Simulation summary

[r2SCAN+rVV10] Cl-covered Si(001)-2×1, reaction Si2H6(g) + Cl* → SiH3* + SiH3Cl(g) (exchange with a surface group; the two bonds swap partners) at a surface Si atom, 2.36 nm² cell: zero-point correction to Ea from the adsorbed state = -0.01 eV, change in the transition-state energy on including ZPE, versus separated reactants = 0.01 eV, zero-point energy correction to the adsorption energy before reaction = 0.02 eV, ZPE(separated products) − ZPE(separated reactants) = 0.04 eV